{"compound": "Ba3HfTi2O9", "space_group": "Amm2", "system": "-2.25% biaxial strain in the (010) plane, other dimensions held", "method": "HSE06 hybrid DFT", "calculated E_g^dir [eV]": 4.062}
{"compound": "PbNa2GeO4", "space_group": "I222", "method": "mBJ", "calculated E_g^dir [eV]": 4.385}
{"compound": "SnGeO4", "space_group": "Cm", "method": "LDA+U", "calculated E_g^dir [eV]": 1.478}
{"compound": "C7H4BrNS", "space_group": "P21", "system": "at 1.5 GPa", "method": "GW (G₀W₀@PBEsol)", "calculated E_g^dir [eV]": 4.137}
{"compound": "C8H9NOTe", "space_group": "P-1", "system": "at 1.5 GPa", "method": "r2SCAN+D3(BJ)", "calculated E_g^dir [eV]": 2.662}
{"compound": "RbKNaAs", "space_group": "P63mc", "method": "LC-ωPBE", "calculated E_g^dir [eV]": 4.708}
{"compound": "CaGe2O5", "space_group": "P-1", "system": "+3% biaxial strain in the (010) plane", "method": "HSE06 hybrid DFT", "calculated E_g^dir [eV]": 4.122, "strain energy [meV per atom]": 17.11, "mean biaxial stress (tension positive) [GPa]": 8.036}
{"compound": "Ti2SnS3Se3", "space_group": "P3m1", "system": "on the lattice of Hf2SnS3Se3", "method": "HSE12s", "calculated E_g^dir [eV]": 0.917}
{"compound": "AuInGeSe2S2", "space_group": "C2", "system": "+1.6% uniaxial strain along [100], other dimensions held", "method": "DFT (PBEsol)", "calculated E_g^dir [eV]": 0.706}
{"compound": "InPS", "space_group": "C2/m", "method": "r2SCAN meta-GGA", "calculated E_g^dir [eV]": 1.169}
{"compound": "Zn2OCl2", "space_group": "Fddd", "method": "HSE06 hybrid DFT", "calculated E_g^dir [eV]": 3.978, "hole effective mass m_h* harmonically averaged over directions [mₑ]": 1.347}
{"compound": "In6WO12", "space_group": "R-3", "system": "-1.5% biaxial strain in the (11-20) plane", "method": "CAM-B3LYP", "calculated E_g^dir [eV]": 6.931}